DFT results

compound; space group; system; theory; total magnetic moment per atom [μ_B/atom]
Co7Ir3; P3m1; -0.5% biaxial strain in the (0001) plane; GGA-PBEsol; 1.1